{"formula": "monoclinic zirconia", "case": "N_O, single-mode relaxation-time approximation at 300 K, 1×10²⁰ defects per cm³ of charge -1 on 3-coordinated O sites, excluding scattering by free carriers", "xc": "r2SCAN + T-matrix and Boltzmann transport", "remark": "this method missed its lab check on dopants that give free carriers; the defect's scattering is probably a little low; the host's anharmonic force constants fit less well than usual", "ν at 50% cumulative κL [THz]": 2.9, "phonon MFP at 50% thermal conductivity accumulation [nm]": 27}
{"formula": "bare Mo(110)", "case": "surface Mo atom (bonded to 10 Mo, and to Cl of the adsorbate; level with the adsorbate-free surface's top heavy atom; one of 5 alike) beside the adsorbed product of the step TiCl4 → TiCl3* + Cl*, coverage 0.89 per nm²", "xc": "RPBE ΔSCF on r2SCAN+rVV10 geometries", "remark": "its lab check passed, but had no case like this; the product may have lower forms", "Mo 3d5/2 core-level binding energy (CLBE, Fermi-level reference, aligned to one measured peak) [eV]": 227.73, "Mo 3d5/2 core-level shift with respect to the substrate line [eV]": -0.17}
{"formula": "1L-MoSSe on 1L-MoSe₂ (AbA/BaB, S-Mo-Se bottom to top)", "case": "stacking order: bottom → top, anions: uppercase, in-plane lattices: strained to match", "xc": "DFT (LDA)", "remark": "not checked against measurements", "interlayer separation measured between the facing planes of atoms [Å]": 2.975, "electrostatic potential offset between vacuum plateaus (top minus bottom) [mV]": 590.9, "rigid-layer shear (C) mode frequency [cm^-1]": 20.9, "rigid-layer breathing mode frequency [cm^-1]": 34.5}
{"formula": "m-HfO₂ (1̄11) slab in vacuum (P21/c, 6 cation layers)", "case": "bare, doped with 1 Ta for Hf and 1 N for O per 44 Å² cell, dopants in the middle layers", "xc": "r2SCAN+rVV10", "remark": "not checked against measurements", "mean CN_eff(Ta)": 6.2, "average bond length around tantalum [Å]": 2.051, "average atoms-in-molecules (AIM) charge on tantalum [e]": 2.88, "mean number of cations bound to N": 4, "average bond length around nitrogen [Å]": 2.150, "average atoms-in-molecules (AIM) charge on nitrogen [e]": -1.64}
{"formula": "SiO2 on Si(001) (model 2)", "case": "mean line of the regular Si atoms inside the amorphous SiO2 in a stack", "xc": "HSE06 ΔSCF", "remark": "one small model of the interface; includes this model's interface dipole", "silicon 2p photoelectron binding energy Eb below the Si valence-band top, calibrated to one experimental reference line [eV]": 103.22}
{"formula": "bare Ru(0001) slab", "case": "C atom (in C3H7Cl2Si; bonded to 3 H and C) of reacted Si(nPr)Cl3 (split into C3H7Cl2Si (on Ru) and Cl (on Ru)), 0.99 nm⁻² coverage", "xc": "r2SCAN ΔSCF on r2SCAN+rVV10 geometries", "remark": "not checked against measurements; other products may be lower; the hole is probably overscreened in this small cell; a charge-transfer final state, so the main line may lie higher", "core-level C 1s binding-energy shift (relative to C bonded to 3 H and C in gaseous Si(nPr)Cl3, after adding the adsorbate-free surface's work function) [eV]": -0.92, "final-state (screening) part of the C 1s shift (relative to C bonded to 3 H and C in gaseous Si(nPr)Cl3, after adding the adsorbate-free surface's work function) [eV]": -1.30}
{"formula": "D024 Pt₃Hf", "case": "geometry optimized at the r²SCAN level", "xc": "LAK + Boltzmann transport with a constant mean free path", "remark": "not checked against measurements", "[ρ(B) − ρ(0)]/ρ(0) (orbital, B ⊥ J, mean of three axes, Bλ = 100 T nm) [%]": 1.5, "[ρ(B) − ρ(0)]/ρ(0) (orbital, B ⊥ J, mean of three axes, Bλ = 1000 T nm) [%]": 69, "longitudinal orbital MR (three-axis average, field × mean free path = 100 T nm) [%]": 0.26, "longitudinal orbital MR (three-axis average, field × mean free path = 1000 T nm) [%]": 5.3}
{"formula": "baddeleyite-type hafnium oxide", "case": "Fe_Hf, total magnetic moment 5 μB for q = +1 and 4 μB for q = 0", "xc": "r2SCAN + one-dimensional multiphonon theory with HSE06 coupling", "remark": "the spin is unsure; one charge would lose its carrier to a band; the host also self-traps holes; from an extrapolated curve; near or past the s-wave limit, so it only shows fast capture; such values missed their lab check badly, and real capture can be far faster", "hole capture cross-section σp at 300 K via direct multiphonon emission, defect charge q = 0 before capture [cm²]": 1.2e-17}
{"formula": "beta-gallium oxide", "sg": "C2/m", "case": "Oᵢ-Hᵢ, charge -1, C1 but nearly Cs symmetry, atom: the defect's H, with 1 O as neighbours", "xc": "DFT-r2SCAN", "Einstein frequency along the stiffest axis (all other atoms fixed) [cm^-1]": 2839, "ν̃_E (intermediate-stiffness axis, all other atoms fixed) [cm^-1]": 1093, "single-atom vibrational frequency in the softest direction with all other atoms frozen [cm^-1]": 1028}
{"formula": "silicon", "case": "Siᵢ, charge -1, spin 1/2, about C2v symmetry, nucleus: Si with 4 Si at 2.35 to 2.36 Å, 6.72 Å from the atom with the most spin, mean of 4 alike", "xc": "DFT-HSE06", "remark": "probably depends on the cell's size; sensitive to the k-mesh", "net spin within the atom's Voronoi cell [electrons]": 0.006, "l = 0 projected spin population in the atom's PAW sphere [electrons]": 0.001, "integrated d spin density inside the atomic PAW sphere [electrons]": 0.001}
{"formula": "the reaction BC* → B* + C* on Al/Co-terminated CoAl(110)", "xc": "RPBE//rev-vdW-DF2", "remark": "the saddle has no imaginary mode on a rigid slab", "intrinsic activation energy of the surface step, from the adsorbed reactant [eV]": 1.13}
{"formula": "aqueous half-reaction [RuO3(OH)(H2O)] + H⁺ + e⁻ ⇌ [RuO(OH)4]", "xc": "ωB97M-V/SMD//B3LYP-D4 with no outer waters", "remark": "this method missed its lab check; the method's mean absolute error on like measurements is 0.49 V", "E° vs SHE [V]": 2.01}
{"formula": "interstitial H at the coincidence interface of C54 TiSi2(001) with bcc Ta(110)", "case": "one solute per 1.18 nm² of interface, 6:15 commensurate surface cells, twist angle 10.7°, in-plane strains of 1.6% and 0.2% in Ta, axes chosen so that a < b < c", "xc": "DFT-PBEsol", "remark": "the same calculation in r2SCAN missed its lab check; an idealized interface, with no sites tried inside the Ta; the conductor would break within itself first", "Rice-Wang embrittlement energy per solute atom, signed negative for embrittlers and positive for cohesion enhancers, solute ending up on the TiSi₂ fracture surface [eV]": 0.11}
{"formula": "Re(0001) at a terrace loading of 1.0 F/nm²", "case": "etch step *ReF4 + *F → ReF5(g) (the Re is an adatom, and takes F from the terrace), 1.05 nm² supercell", "xc": "rev-vdW-DF2//r2SCAN+rVV10", "remark": "not checked against measurements", "reaction energy with the products still adsorbed [eV]": 0.56, "energy change to the adsorbed product in its lowest-energy binding mode found [eV]": 0.24}
{"formula": "Be-doped polar orthorhombic HfO₂ (Pca2₁) with Be on 6.25% of cation sites and charge-compensating vacancies on 3.12% of O sites", "case": "no applied stress, one SQS realization with cell contents Hf₃₀Be₂O₆₂", "xc": "DFT (LDA)", "remark": "not checked against measurements", "a lattice parameter [Å]": 5.158, "unit-cell parameter b [Å]": 4.989, "c-axis lattice constant [Å]": 5.004}
{"formula": "hydroxylated anatase TiO₂(001) surface bearing 4.7 terminal OH/nm², after 4.7 OH/nm² were substituted by Cl", "case": "reaction OH(surface) + HCl(g) → Cl(surface) + H2O(g), 1.28 nm² supercell", "xc": "HSE06//r2SCAN+rVV10", "remark": "not checked against measurements", "average reaction energy from zero to this coverage [eV]": 0.07, "mean energy of reaction for raising the coverage from 3.1 per nm² to this value [eV]": 0.21}
{"formula": "pair of neutral As and Sr atoms in vacuum", "case": "different orbitals for different spins, lowest state found", "xc": "scalar-relativistic r2SCAN", "⟨S²⟩ at 2.2 Å": 0.76, "⟨S²⟩ at 2.4 Å": 0.86}
{"formula": "wurtzite GaN with 8.33% Be and 8.33% Si on the cation sublattice", "case": "cell and ions relaxed to zero stress, one Ga₄₀Be₄Si₄N₄₈ SQS cell, single ferroelectric domain", "xc": "DFT-PBEsol", "remark": "the same calculation in r2SCAN+rVV10 missed its lab check", "piezo coefficient d33 [pm/V]": 2.3, "piezo coefficient d31 [pm/V]": -1.3, "piezo coefficient d15 [pm/V]": -2.7, "d33,f (clamped film, along c) [pm/V]": 1.66}
{"formula": "amorphous SiO₂ with 4.1×10¹⁴ OH/cm²", "case": "bis(tert-butylimido)bis(dimethylamido)molybdenum adsorbed, surface cell area 1.45 nm²", "xc": "r2SCAN+rVV10", "remark": "one patch of a glass that a learned potential made; the slab has a lower form", "change in surface dipole moment per simulation cell upon adsorption (positive when its positive end faces outward) [e Å]": 0.58, "zero-point energy (ZPE) contribution to the adsorption energy [eV]": 0.07, "entropy of adsorption in the harmonic approximation at 250 °C and 1 bar [J/(mol K)]": -255}
{"formula": "SiFCH₃(a) → CH₃(a) + SiF(a) on the (110) face of CsCl-prototype RuSi terminated by both Ru and Si", "xc": "RPBE//rev-vdW-DF2", "intrinsic activation energy of the surface step, from the adsorbed reactant [eV]": 1.22}
{"formula": "gaseous TaOCl3⁺", "case": "doublet, cation of: trichlorooxotantalum", "xc": "ωB97X-D3(BJ)", "tantalum–oxygen distance [Å]": 1.879, "shortest center-to-ligand Ta-Cl distance [Å]": 2.201, "center-to-ligand d_max(Ta–Cl) [Å]": 2.207, "smallest angle between two Ta–Cl bonds at the same Ta atom [deg]": 110, "widest angle at tantalum between two Ta–Cl bonds [deg]": 113, "Cl-Ta-O bond angle (min.) [deg]": 105}
{"formula": "one Ar atom on free-standing monolayer h-BN with a ten-atom hole (two fused rings) whose 8 rim atoms each carry one H", "case": "the relaxed defect's two sides differ, and one is called the upper", "xc": "rev-vdW-DF2 on r2SCAN+rVV10 geometries", "remark": "r2SCAN+rVV10 missed its lab check on the few such cases measured; partly strain, at r2SCAN+rVV10's lattice constant", "saddle-point energy for passage through the sheet, referenced to the gas phase [eV]": 0.175, "barrier to pass through the sheet from its physisorption well on the upper side [eV]": 0.27}
{"formula": "polar Pca2₁ phase of HfO₂ with 3.12 cat.% Sc and F on 1.56% of anion sites", "case": "no applied stress, one SQS realization with cell contents Hf₃₁ScO₆₃F", "xc": "r2SCAN+rVV10", "mean Sc charge state from Bader partitioning, positive for electron loss [e]": 2.14, "mean Hf charge state from Bader partitioning, positive for electron loss [e]": 2.73, "mean O charge state from Bader partitioning, positive for electron loss [e]": -1.37, "mean F charge state from Bader partitioning, positive for electron loss [e]": -0.82}
{"formula": "underdense amorphous InGaZnO₄ of density 5.24 g/cm³", "case": "12 O atoms (those within 4 Å of the defect) at an O vacancy holding one H (charge +1; as H on metal; the missing O was bonded to 2 Ga and 2 Zn; nearest metals Ga at 1.8 Å, Ga at 1.9 Å, Zn at 2.6 Å, Zn at 3.3 Å and Zn at 3.6 Å)", "xc": "DFT-r2SCAN", "remark": "not checked against measurements; a learned potential made the glass; without the cell's charged background, about 0.2 eV higher per unit of positive charge", "average defect-induced change in the initial-state O 1s binding energy of the same atoms [eV]": 0.05}
{"formula": "bare Co(0001)", "case": "reaction [C6H17N2Si]* + CoCp2 → C5H5* + [C6H17N2Si]Co(C5H5)* (CoCp2 = bis(cyclopentadienyl)cobalt) at a full inhibitor layer of bis(dimethylamino)dimethylsilane (bound by SiMe2(NMe2)2 → SiC6H17N2* + ½ H2; 0.7 per nm²), 1.47 nm² cell", "xc": "optB88-vdW//r2SCAN+rVV10", "remark": "not checked against measurements", "TS energy relative to separated reactants [eV]": 0.18, "ETS − EIS, with the adsorbed state as initial state (IS) [eV]": 1.36, "ΔE, separated reactants → adsorbed products [eV]": -0.70}
{"formula": "amorphous oxide of In and Ga in the atomic ratio 1:1", "case": "O atom (bonded to 2 In and 2 Ga; to 2 In and 1 Ga without the defect; 3.44 Å from the defect) at an O vacancy holding one H (charge -1; as H on metal; the missing O was bonded to 1 In and 2 Ga; nearest metals In at 1.5 Å, Ga at 1.7 Å, Ga at 2.7 Å, Ga at 3.5 Å and In at 3.7 Å)", "xc": "HSE06 on r2SCAN geometries", "remark": "such values missed their lab check; a learned potential made the glass; metals trap two of the electrons, and in HSE06 such forms are almost never as stable as charge +1", "C_Q (e²qQ/h) of ¹⁷O [MHz]": -2.45}
{"formula": "dissociative electron capture by gaseous SiF₄(NH₃) to form the SiF₄⁻ anion and neutral NH₃", "xc": "r2SCAN-D4//ωB97X-D3(BJ)", "remark": "not checked against measurements", "thermodynamic threshold energy at 0 K [eV]": 0.56}
{"formula": "Al₇BN₈", "sg": "Cm", "case": "Mgᵢ, alloy with ordered site occupancies", "xc": "DFT-HSE06", "remark": "a lower state may be missing; the carriers may be the host's own; a further charge may be stable; this method missed its lab check", "highest stable charge state [e]": 2}
{"formula": "Sr-doped polar orthorhombic Hf₀.₅Zr₀.₅O₂ (Pca2₁) with Sr on 3.12% of cation sites and charge-compensating vacancies on 1.56% of O sites", "case": "fully relaxed, one Zr₁₆Hf₁₅SrO₆₃ SQS, uniform shift-across (SA) switching path through Pbcm, O passing through the cation planes", "xc": "DFT (LDA)", "remark": "the same calculation in r2SCAN+rVV10 missed its lab check; real films switch at far lower fields", "forward intrinsic coercive field (maximum-slope estimate from the switching path) [MV/cm]": 17.5, "intrinsic Ec from the steepest slope of the path (backward) [MV/cm]": 18.1}
{"formula": "hexagonal lanthanum oxide", "case": "Agᵢ", "xc": "DFT-HSE06", "remark": "a lower state may be missing; less sure for a partly filled d or f shell; r2SCAN misplaces the host's 4f levels; the host's gap may be too narrow; this method missed its lab check", "ε(2+/3+) − Ev [eV]": 0.52, "Ec − ε(2+/3+) [eV]": 4.75, "ε(+/2+) − Ev [eV]": 0.77, "Ec − ε(+/2+) [eV]": 4.50, "ε(-/+) − Ev [eV]": 3.99, "Ec − ε(-/+) [eV]": 1.28}
{"formula": "silicon carbide", "sg": "P6₃mc", "case": "Hf substituting for Si at the (0001) stacking fault, (4,1) in Zhdanov notation,, 4H polytype, Zhdanov symbol read towards the Si-terminated face, charge state q = 0", "xc": "HSE06 on r2SCAN geometries (VASP)", "remark": "not checked against measurements", "segregation energy at the site closest to the fault plane (relative to the bulk cubic site, negative if bound) [eV]": 0.204, "ΔE_seg (most stable site near the fault vs. bulk cubic site, < 0 if bound) [eV]": 0.010}
{"formula": "cleavage of the Si-N bond in Si(NH₂)₂(OH)-NHSiH₃ (Si3N4 cluster model) by aqueous F⁻ in the presence of NH₄⁺", "case": "explicit solvation by 3 extra waters, 1 molar etchant in preassociated form, associative channel, distinct from the lowest channel identified", "xc": "r2SCAN-D4/SMD//B3LYP-D4", "remark": "this method missed its lab check; ωB97M-V's Si-N barriers are far below those from measured etch rates", "maximum Gibbs energy rise from the reactants or any minimum to a later transition state at 25 °C [kJ mol⁻¹]": 46.0}